First-principles data

Task: estimate the scalar-relativistic Hartree-Fock result for the Be–Cr pair (neutral atoms, isolated) (CM-frame energies, classical scattering off the repulsive wall of the lowest electronic state found) (remark: not checked against measurements).
Answer: elastic momentum-transfer cross section Qm at 100 eV 1.76 Å², elastic momentum-transfer cross section Qm at 300 eV 0.906 Å², elastic momentum-transfer cross section Qm at 1000 eV 0.366 Å² and elastic momentum-transfer cross section Qm at 3000 eV 0.141 Å²

Q: What does scalar-relativistic MP2 give for an isolated pair of neutral Mg and Sn atoms (lowest electronic state found, classical scattering by the repulsive part of the potential, by centre-of-mass energy) (remark: not checked against measurements; less sure, as one determinant describes the pair poorly)?
A: The elastic momentum-transfer cross section Qm at 300 eV is 2.27 Å², the elastic momentum-transfer cross section Qm at 1000 eV is 1.12 Å² and the elastic momentum-transfer cross section Qm at 3000 eV is 0.530 Å².

Task: estimate the scalar-relativistic r2SCAN result for the Ru–Hg pair (neutral atoms, isolated) (CM-frame energies, classical scattering off the repulsive wall of the lowest electronic state found) (remark: not checked against measurements).
Answer: elastic momentum-transfer cross section Qm at 100 eV 5.49 Å², elastic momentum-transfer cross section Qm at 300 eV 3.55 Å², elastic momentum-transfer cross section Qm at 1000 eV 2.07 Å² and elastic momentum-transfer cross section Qm at 3000 eV 1.17 Å²

Q: What does scalar-relativistic Hartree-Fock give for the Te–Hf pair (neutral atoms, isolated) (CM-frame energies, classical scattering off the repulsive wall of the lowest electronic state found) (remark: not checked against measurements)?
A: The elastic momentum-transfer cross section Qm at 100 eV is 5.87 Å², the elastic momentum-transfer cross section Qm at 300 eV is 3.70 Å², the elastic momentum-transfer cross section Qm at 1000 eV is 2.08 Å² and the elastic momentum-transfer cross section Qm at 3000 eV is 1.17 Å².

Q: What does scalar-relativistic Hartree-Fock give for an isolated pair of neutral Kr and Os atoms (lowest electronic state found, classical scattering by the repulsive part of the potential, by centre-of-mass energy) (remark: not checked against measurements)?
A: The elastic momentum-transfer cross section Qm at 100 eV is 5.10 Å², the elastic momentum-transfer cross section Qm at 300 eV is 3.27 Å², the elastic momentum-transfer cross section Qm at 1000 eV is 1.84 Å² and the elastic momentum-transfer cross section Qm at 3000 eV is 1.01 Å².

Task: estimate the scalar-relativistic Hartree-Fock result for an isolated pair of neutral Nb and Cd atoms (lowest electronic state found, classical scattering by the repulsive part of the potential, by centre-of-mass energy) (remark: not checked against measurements).
Answer: elastic momentum-transfer cross section Qm at 100 eV 5.15 Å², elastic momentum-transfer cross section Qm at 300 eV 3.20 Å², elastic momentum-transfer cross section Qm at 1000 eV 1.83 Å² and elastic momentum-transfer cross section Qm at 3000 eV 0.985 Å²

Q: What does scalar-relativistic ωB97M-V give for the In–Re pair (neutral atoms, isolated) (CM-frame energies, classical scattering off the repulsive wall of the lowest electronic state found) (remark: not checked against measurements)?
A: The elastic momentum-transfer cross section Qm at 100 eV is 5.55 Å², the elastic momentum-transfer cross section Qm at 300 eV is 3.57 Å², the elastic momentum-transfer cross section Qm at 1000 eV is 2.06 Å² and the elastic momentum-transfer cross section Qm at 3000 eV is 1.17 Å².

Q: What does scalar-relativistic CCSD(T) give for an isolated pair of neutral Sb atoms (lowest electronic state found, classical scattering by the repulsive part of the potential, by centre-of-mass energy) (remark: not checked against measurements)?
A: The elastic momentum-transfer cross section Qm at 100 eV is 5.66 Å² and the elastic momentum-transfer cross section Qm at 300 eV is 3.69 Å².

Task: estimate the scalar-relativistic Hartree-Fock result for an isolated pair of neutral C and S atoms (lowest electronic state found, classical scattering by the repulsive part of the potential, by centre-of-mass energy) (remark: not checked against measurements).
Answer: elastic momentum-transfer cross section Qm at 100 eV 2.01 Å², elastic momentum-transfer cross section Qm at 300 eV 1.02 Å² and elastic momentum-transfer cross section Qm at 1000 eV 0.409 Å²

Task: estimate the scalar-relativistic PBE0 result for the H–Ca pair (neutral atoms, isolated) (CM-frame energies, classical scattering off the repulsive wall of the lowest electronic state found) (remark: not checked against measurements).
Answer: elastic momentum-transfer cross section Qm at 100 eV 0.834 Å², elastic momentum-transfer cross section Qm at 300 eV 0.352 Å², elastic momentum-transfer cross section Qm at 1000 eV 0.102 Å² and elastic momentum-transfer cross section Qm at 3000 eV 0.0267 Å²

Task: estimate the scalar-relativistic r2SCAN result for the F–S pair (neutral atoms, isolated) (CM-frame energies, classical scattering off the repulsive wall of the lowest electronic state found) (remark: not checked against measurements).
Answer: elastic momentum-transfer cross section Qm at 100 eV 2.05 Å², elastic momentum-transfer cross section Qm at 300 eV 1.23 Å², elastic momentum-transfer cross section Qm at 1000 eV 0.526 Å² and elastic momentum-transfer cross section Qm at 3000 eV 0.210 Å²

Task: estimate the scalar-relativistic LDA result for the F–Ga pair (neutral atoms, isolated) (CM-frame energies, classical scattering off the repulsive wall of the lowest electronic state found) (remark: not checked against measurements).
Answer: elastic momentum-transfer cross section Qm at 100 eV 2.46 Å², elastic momentum-transfer cross section Qm at 300 eV 1.45 Å², elastic momentum-transfer cross section Qm at 1000 eV 0.684 Å² and elastic momentum-transfer cross section Qm at 3000 eV 0.313 Å²

Task: estimate the scalar-relativistic LDA result for the Ru–Pt pair (neutral atoms, isolated) (CM-frame energies, classical scattering off the repulsive wall of the lowest electronic state found) (remark: not checked against measurements).
Answer: elastic momentum-transfer cross section Qm at 100 eV 4.90 Å², elastic momentum-transfer cross section Qm at 300 eV 3.35 Å², elastic momentum-transfer cross section Qm at 1000 eV 2.01 Å² and elastic momentum-transfer cross section Qm at 3000 eV 1.14 Å²

Q: What does scalar-relativistic LDA give for an isolated pair of neutral C and Bi atoms (lowest electronic state found, classical scattering by the repulsive part of the potential, by centre-of-mass energy) (remark: not checked against measurements)?
A: The elastic momentum-transfer cross section Qm at 100 eV is 3.08 Å², the elastic momentum-transfer cross section Qm at 300 eV is 1.81 Å², the elastic momentum-transfer cross section Qm at 1000 eV is 0.897 Å² and the elastic momentum-transfer cross section Qm at 3000 eV is 0.414 Å².

Task: estimate the scalar-relativistic r2SCAN result for the Be–Au pair (neutral atoms, isolated) (CM-frame energies, classical scattering off the repulsive wall of the lowest electronic state found) (remark: not checked against measurements).
Answer: elastic momentum-transfer cross section Qm at 100 eV 2.50 Å², elastic momentum-transfer cross section Qm at 300 eV 1.42 Å², elastic momentum-transfer cross section Qm at 1000 eV 0.657 Å² and elastic momentum-transfer cross section Qm at 3000 eV 0.290 Å²

Task: estimate the scalar-relativistic LDA result for the Cr–Xe pair (neutral atoms, isolated) (CM-frame energies, classical scattering off the repulsive wall of the lowest electronic state found) (remark: not checked against measurements).
Answer: elastic momentum-transfer cross section Qm at 100 eV 4.68 Å², elastic momentum-transfer cross section Qm at 300 eV 2.87 Å², elastic momentum-transfer cross section Qm at 1000 eV 1.49 Å² and elastic momentum-transfer cross section Qm at 3000 eV 0.779 Å²